Simulation summary

amorphous SiO₂ structure of typical density obtained via bond-switching moves, one CH4 molecule / transition-state theory on r2SCAN+rVV10 (remark: not checked against measurements; the glass is a bond-switching model; uncertain by an order of magnitude or more; a real film may be far more permeable) / log10 of the permeation coefficient in mol/(m·s·Pa) (low-pressure limit, 25 °C, median of 5 cells): -40.0 / log10 of the permeation coefficient in mol/(m·s·Pa) (low-pressure limit, 200 °C, median of 5 cells): -30.9 / log10 of the permeation coefficient in mol/(m·s·Pa) (low-pressure limit, 400 °C, median of 5 cells): -26.2 / log10 of the permeation coefficient in mol/(m·s·Pa) (low-pressure limit, 900 °C, median of 5 cells): -21.4